First-principles data

wurtzite AlN with Er on 50% of the cation sites, stress-free, one quasi-random Al24Er24N48 cell, single domain
functional: r²SCAN+rVV10
remark: not checked against measurements
stress-form piezoelectric constant (e33): 2.64 C/m2
stress-form piezoelectric constant (e31): -0.73 C/m2
stress-form piezoelectric constant (e15): -0.24 C/m2
effective piezoelectric stress coefficient e$_{31}$,f of a clamped film: -2.55 C/m2

glassy InGaZnO$_{4}$, In atom (bonded to 6 O; to 5 O without the defect; 2.53 Å from the defect) at interstitial H (charge +1; as a hydroxyl; nearest metals Zn at 2.3 Å, In at 2.5 Å, Zn at 2.6 Å, Ga at 2.6 Å and Zn at 2.8 Å)
functional: LAK on r²SCAN geometries
remark: such values missed their lab check, which had only other elements; a learned potential made the glass
C_Q (e²qQ/h) of ¹¹⁵In: -219 MHz

CH$_{2}$NH$_{2}$* → CHNH$_{2}$* + H* on the Si-terminated C54-TiSi$_{2}$(111) surface
functional: harmonic transition-state theory on optB88-vdW//rev-vdW-DF2
remark: the same calculation in rev-vdW-DF2 missed its lab check on barriers
log10 k$_{fwd}$ (s⁻¹) at 200 °C: 3.2
log10 k$_{fwd}$ (s⁻¹) at 300 °C: 4.9
log10 k$_{fwd}$ (s⁻¹) at 400 °C: 6.1
base-10 logarithm of the per-site reverse rate constant in s⁻¹ at 300 °C and unit coverages: 6.6

SiCl$_{3}$F* → SiCl$_{2}$F* + Cl* on the Si-terminated Mo$_{3}$Si(110) surface
functional: harmonic transition-state theory on RPBE//rev-vdW-DF2
remark: DFT didn't follow the whole path; the reactant is unbound in this method, so this means little
log10 k$_{fwd}$ (s⁻¹) at 200 °C: 6.0
log10 k$_{fwd}$ (s⁻¹) at 300 °C: 7.0
log10 k$_{fwd}$ (s⁻¹) at 400 °C: 7.8

bare, unpassivated (10$\bar{1}$0) AlN, surface Al atom (bonded to 3 N, and to O of the adsorbate; 0.1 Å below the adsorbate-free surface's top heavy atom) beside intact adsorbed EtOH, θ = 1.08 nm⁻²
functional: r²SCAN ΔSCF on r²SCAN+rVV10 geometries
remark: its lab check passed, but had no case like this; its calibration, in a metal, may not carry over; at best metastable, as a reacted form is lower
BE(Al 2p3/2) relative to E$_{vac}$ of the surface prior to adsorption (single-line experimental calibration): 78.16 eV

a-In–Ga–Zn–O with cation ratio In:Ga:Zn = 1:1:2, Zn atom (bonded to 4 O; 2.59 Å from the defect) (the lower in coupling of 2 such) at interstitial H (charge -1; as a hydroxyl; nearest metals Zn at 2.6 Å, Zn at 2.6 Å, Ga at 2.6 Å, Ga at 2.6 Å and In at 2.9 Å)
functional: DFT-r2SCAN
remark: such values missed their lab check; a learned potential made the glass; metals trap two of the electrons, and in HSE06 such forms are almost never as stable as charge +1; includes a lasting rearrangement of the glass; the sign means little, as η is near 1
QCC C_Q for Zn-67: -23.4 MHz
η$_{Q}$: 0.96

the sublimation 1/4 Cu4(C3F5O2)4(s) → CuC3F5O2(g) (C3F5O2 has SMILES O=C([O-])C(F)(F)C(F)(F)F), molecular crystal, space group P-1, 2 formula units per primitive cell, an ordered model of a disordered crystal
functional: rev-vdW-DF2
remark: this method missed its lab check on differences between like compounds; the crystal's bond lengths may be wrong, to judge by measurements
ZPE correction to the sublimation energy: -6.3 kJ/mol

a-TiO$_{2}$ with an OH site density of 4.1 sites/nm², reaction pyridine → C5H5N(H)* (in which the surface's O-H bond parts, with what it took from the surface in brackets), supercell area 1.46 nm², p$_{gas}$ = 10 Pa
functional: transition-state theory on r²SCAN+rVV10
remark: this method missed its lab check on sticking probabilities; no saddle was found; one patch of a glass that a learned potential made; the product can fall back, so it assumes a further step that takes 1 s
log₁₀ of the net reaction rate per surface site (s⁻¹) at 150 °C, side reactions ignored: 2.9
log₁₀ of the net reaction rate per surface site (s⁻¹) at 250 °C, side reactions ignored: -0.1
log₁₀ of the net reaction rate per surface site (s⁻¹) at 350 °C, side reactions ignored: -2.2
log₁₀ of the net reaction rate per surface site (s⁻¹) at 450 °C, side reactions ignored: -3.7